DFT results

Formula, Space group, Case, Method, Remark, Result, experimental value
GaIn3N2Sb2, Pm, +2.4% uniaxial strain along [001], r²SCAN, -, distance from Ga to its farthest first-shell neighbor 1.959 Å; average lateral strain -0.412 %, -
cubic molybdenum monocarbide, -, -, OFR2, -, formation energy 0.05 eV/atom, MoC (phase not stated): formation enthalpy -2 kcal/mol (298 K)
skutterudite LaOs4As12, -, at p = 3 GPa, LDA, -, N(E) within ~0.4 eV of E_F 0.580 states/eV per atom, -
O2ClF, Cc, -, HSE06+D3, doubtful: two programs disagree under rev-vdW-DF2, lattice parameter along the a axis 8.857 Å; lattice constant b 5.084 Å; lattice parameter c 6.692 Å, -
SrEuPd2As2, Imm2, -, MACE-MPA-0 (machine-learned potential), -, lowest q = 0 optical phonon frequency ν_opt (minus sign if imaginary) 56.10 cm-1, -
Co3Ga, Pm-3m, +2% isotropic strain within the (001) plane, SevenNet-l3i5 (machine-learned potential), -, mean atomic volume 11.7 A^3/atom, -
SnMgSSe, -, "sheet, +1.5% biaxial strain in its plane", WC, doubtful, IP 5.77 eV, -
K2NiF4-type calcium orthogermanate, I4/mmm, +0.75% isotropic strain within the (001) plane, PET-OMat-S (machine-learned potential), -, E_strain 0.900 meV per atom; half-trace of the in-plane stress tensor (compression negative) 1.572 GPa, -
Ba4Al, I4/m, -, GGA-PBEsol, -, single-crystal elastic constant C33 30.28 GPa; single-crystal elastic constant C44 11.79 GPa; Poisson's ratio (Voigt–Reuss–Hill average) 0.216, -
Na2ZnSiTe4, I-4, -, r²SCAN, -, mean atomic volume 32.7 A^3/atom, -
Rb2ZnGeSe4, P4/nbm, -, LDA, doubtful: it includes the strain energy of another functional's geometry, formation energy -0.81 eV/atom, -
YBa2Ag3O6, P4/mmm, at 8 GPa, GGA-PBEsol, -, mean atomic volume 15.4 A^3/atom, -
ScFeGe, I4/mmm, ferromagnetic, SOGGA11, -, net spin moment 0.08 Bohr magnetons per atom, -
Sc4Hf2TlIn, P4/mmm, +0.75% isotropic strain within the (001) plane, HSE12s, -, N(E) within ~0.4 eV of E_F 0.815 states/eV per atom; E_strain 0.339 meV per atom; half-trace of the in-plane stress tensor (compression negative) 0.432 GPa, -
BaSrScHfO6, F-43m, -, r²SCAN, -, bulk modulus 146 GPa, -
Au7AgPdSn3, Imm2, -, PET-OMat-S (machine-learned potential), -, Hill shear modulus 6.81 GPa; polycrystalline Young's modulus (Hill) 19.97 GPa; Poisson's ratio (Voigt–Reuss–Hill average) 0.466; longitudinal wave velocity of the polycrystalline aggregate 2.771 km/s; transverse wave speed c_T in a polycrystalline solid 0.696 km/s; Debye temperature derived from elastic moduli 88.36 K, -